first transition state in the aqueous cleavage of the Si-H bond of Si(GeH3)3-H (a cluster model of SiGe) by water (helped by NH3), 3 further explicit waters, etchant at 1 mol/L, associative path; at this point: Si-O forms and H transfer by B3LYP-D4/C-PCM => Si-H distance (bond to the leaving group) 1.484 Å, magnitude of the imaginary frequency 142 cm-1, Si-O distance (forming bond) 2.339 Å, angle between the forming bond and the bond to the leaving group 80 degrees
the reactant complex of the gas-phase oxidative addition CoCl2 + SiH2Cl2 → CoH(SiHCl2)Cl2, quartet by ωB97X-D3(BJ) => Si-H distance (bond that the reaction breaks) 1.47 Å, Si-H Mayer bond order (bond that the reaction breaks) 0.95, Co-Si distance (bond that the reaction forms) 3.54 Å, Co-Si Mayer bond order (bond that the reaction forms) 0.00, Co-H distance (bond that the reaction forms) 3.76 Å, Co-H Mayer bond order (bond that the reaction forms) 0.00
the transition state in the aqueous cleavage of the Si-H bond of Si(OH)-H on an edge of a ten-atom cage cut from silicon and capped with H, as on a (100) face (a cluster model of silicon) by acid hydrolysis with H3O⁺, 3 further explicit waters, etchant at 1 mol/L, direct path with no adduct; at this point: Si-O forms, Si-H breaks and H transfer by B3LYP-D4/C-PCM => Si-H distance (bond to the leaving group) 1.651 Å, magnitude of the imaginary frequency 643 cm-1, Si-O distance (forming bond) 1.933 Å, angle between the forming bond and the bond to the leaving group 179 degrees
intermediate in the aqueous cleavage of the Si-H bond of SiH(SiH3)2-H (a cluster model of silicon) by F⁻, 6 further explicit waters, etchant at 1 mol/L, associative path; at this point: adduct by B3LYP-D4/C-PCM => Si-H distance (bond to the leaving group) 1.492 Å, Si-F distance (new bond) 1.976 Å, angle between the new bond and the bond to the leaving group 84 degrees